First-principles data

HSE06+BSE predicts that tetragonal perovskite strontium hafnate (+1.5% biaxial strain in the (110) plane, other dimensions held) has a binding energy of the lowest direct exciton of 0.546 eV and a refractive index at 589 nm with excitons of 2.137.
DFT (PBEsol) predicts that Ag4Al (Cmmm) has a density of states within about 0.2 eV of the Fermi level of 0.296 states/eV per atom, a shear modulus (Hill average) of 20.64 GPa, a Young's modulus (Hill average) of 57.79 GPa, a Drude plasma energy (mean over directions) of 7.488 eV, a resistivity times mean free path, ρλ (mean over directions) of 10.33 10⁻¹⁶ Ω m² and a Poisson's ratio (Hill average) of 0.400.
DFT-LDA predicts that AlLuMgO4 (Imma) (+1% uniaxial strain along [010]) has a theoretical smallest direct gap of 3.052 eV.
HSE06 hybrid DFT gives Mg2CdSn2Te5 (R3m) (on the lattice of Mg2CdZn2Te5) a theoretical smallest direct gap of 1.029 eV.
PET-MAD-S 1.6 (machine-learned potential) gives ordered PbSe0.25Te0.75 (Cmmm) a volume of 33.8 Å³ per atom.
r2SCAN+SOC predicts that In2RuLi (Fm-3m) has a density of states within about 0.2 eV of the Fermi level of 0.477 states/eV per atom and a mean Fermi velocity of 6.584 10⁵ m/s.
r2SCAN+D3(BJ) gives In2CuAgTe4 (I-42m) (+1% biaxial strain in the (001) plane) a volume of 31.7 Å³ per atom.
r2SCAN meta-GGA predicts that YPt3P (P4mm) (-3% biaxial strain in the (001) plane) has a lowest optical phonon at the zone centre (negative if imaginary) of 79.98 cm⁻¹.